Ir2O8RuW (space group Cmm2) (under uniaxial strain of +3% in the [100] direction) was studied in r²SCAN, where its longest distance from Ru to its first shell of neighbours equals 2.048 Å.